With DFT (r2SCAN), we obtain for the (100) surface plane of PdYAs (Pnma) (slab thickness = 10.4 Å) a γ_surf of 1.46 J m-2.

Calculations on the (11-20) surface of RbNaTlBi (R3m) (7.9 Å film) with hybrid DFT (HSE06) yield a γ_surf of 0.22 J m-2.

With r2SCAN+rVV10, we obtain for the (010) surface plane of GaNi4Ta (C2/m) (slab thickness = 11.7 Å) (remark: doubtful: it includes the strain energy of another functional's geometry) a γ_surf of 2.88 J m-2.

With PET-OMat-S (machine-learned potential), we obtain for the (110) surface of TaWSi4 (P4/mmm) (6.8 Å film) a γ_surf of 2.04 J m-2.

Calculations on the (100) surface plane of Al6Au2Pd (Immm) (slab thickness = 8.5 Å) with hybrid DFT (HSE06) (remark: doubtful: it includes the strain energy of another functional's geometry) yield a γ_surf of 1.36 J m-2.

With DFT (r2SCAN), we obtain for the (110) surface plane of Zr2ScMg (Pmm2) (slab thickness = 7.7 Å) a γ_surf of 1.42 J m-2.

With r2SCAN+D3(BJ), we obtain for the (001) surface plane of AgV4S8 (I-4m2) (slab thickness = 9.6 Å) (remark: doubtful: the reference from which the result counts may be unsound) a γ_surf of 0.13 J m-2.

Calculations on the (010) surface plane of NaO2Br (P21/c) (slab thickness = 11.3 Å) with DFT (r2SCAN) yield a γ_surf of 0.20 J m-2.

With DFT (r2SCAN), we obtain for the (110) surface plane of MgSr2Sb2 (Cmc21) (slab thickness = 9.2 Å) a γ_surf of 0.83 J m-2.

With DFT (r2SCAN), we obtain for the (100) surface plane of InCu4Au4 (I4/m) (slab thickness = 4.0 Å) a γ_surf of 1.24 J m-2.

Calculations on the (110) surface plane of Ga2Ag3Sr (C2/m) (slab thickness = 4.1 Å) with r2SCAN+D4 (remark: doubtful: it includes the strain energy of another functional's geometry) yield a γ_surf of 0.99 J m-2.

With rMS-RPBEl, we obtain for the (100) surface plane of CoCuLaP2 (I-4m2) (slab thickness = 5.9 Å) (remark: doubtful: it includes the strain energy of another functional's geometry) a γ_surf of 1.15 J m-2.

With r2SCAN+rVV10, we obtain for the (110) surface plane of NiPt3 (Pmmm) (slab thickness = 8.8 Å) (remark: doubtful: it includes the strain energy of another functional's geometry) a γ_surf of 2.05 J m-2.

Calculations on the (11-20) surface plane of CuMgP (P63mc) (slab thickness = 5.9 Å) with PET-MAD-S 1.6 (machine-learned potential) (remark: doubtful: the cells may differ in a second way, such as a distortion that only some of them made, so their differences needn't come from the stated change) yield a γ_surf of 0.92 J m-2.

With r2SCAN+rVV10, we obtain for the (110) surface plane of CoRhMgSi (F-43m) (slab thickness = 8.2 Å) (remark: doubtful: it includes the strain energy of another functional's geometry) a γ_surf of 1.86 J m-2.

With SevenNet-0 (machine-learned potential), we obtain for the (100) surface of CsBi2F7 (Cmmm) (10.9 Å film) a γ_surf of 0.22 J m-2.

Calculations on the (001) surface of InSn2 (I4/mmm) (7.4 Å film) with r2SCAN+rVV10+SOC yield a γ_surf of 0.53 J m-2.

With HISS, we obtain for the (010) surface plane of ZnBeTe2 (Cm) (slab thickness = 4.1 Å) (remark: doubtful: it includes the strain energy of another functional's geometry) a γ_surf of 0.28 J m-2.

Calculations on the (010) surface plane of CoFe3Mn (Imm2) (slab thickness = 3.5 Å) with DFT (PBEsol) yield a γ_surf of 3.18 J m-2.

Calculations on the (010) surface of Ga3Al2NP4 (Cm) (7.5 Å film) with DFT (r2SCAN) yield a γ_surf of 0.86 J m-2.

Calculations on the (001) surface of Zr2O (P42/mnm) (9.8 Å film) with hybrid DFT (HSE06) (remark: doubtful: it includes the strain energy of another functional's geometry) yield a γ_surf of 1.85 J m-2.

Calculations on the (001) surface plane of Ga6Co5Fe (Immm) (slab thickness = 6.0 Å) with MACE-MPA-0 (machine-learned potential) yield a γ_surf of 1.51 J m-2.

Calculations on the (110) surface plane of Ni3Cs2Te4 (Fmmm) (slab thickness = 11.4 Å) with TM (remark: doubtful: it includes the strain energy of another functional's geometry) yield a γ_surf of 0.63 J m-2.

With DFT (r2SCAN), we obtain for the (110) surface of Co4ZnAl5 (P4/mmm) (6.0 Å film) a γ_surf of 2.02 J m-2.

Calculations on the (10-10) surface plane of AlIn2La6 (P-62m) (slab thickness = 7.3 Å) with r2SCAN+SOC yield a γ_surf of 0.88 J m-2.

With hybrid DFT (HSE06), we obtain for the (001) surface of Zr2BN (Cmcm) (6.4 Å film) (remark: doubtful: it includes the strain energy of another functional's geometry) a γ_surf of 2.67 J m-2.

Calculations on the (100) surface plane of Sc2Se (Pnma) (slab thickness = 3.6 Å) with DFT (r2SCAN) yield a γ_surf of 0.98 J m-2.

With PET-OMat-S (machine-learned potential), we obtain for the (110) surface plane of Cr3CN (Cmcm) (slab thickness = 7.9 Å) a γ_surf of 2.52 J m-2.

Calculations on the (110) surface plane of YLaCa2 (P4mm) (slab thickness = 10.5 Å) with vdW-DF-cx (remark: doubtful: it includes the strain energy of another functional's geometry) yield a γ_surf of 0.92 J m-2.

With PET-MAD-S 1.6 (machine-learned potential), we obtain for the (100) surface plane of Zn4CuIr3 (I4/mmm) (slab thickness = 4.2 Å) a γ_surf of 1.72 J m-2.

Calculations on the (110) surface of ZrRuIrAl (F-43m) (4.4 Å film) with DFT (r2SCAN) yield a γ_surf of 2.15 J m-2.

With SOGGA, we obtain for the (10-11) surface plane of Pt4Rh (R-3m) (slab thickness = 9.5 Å) (remark: doubtful: it includes the strain energy of another functional's geometry) a γ_surf of 2.45 J m-2.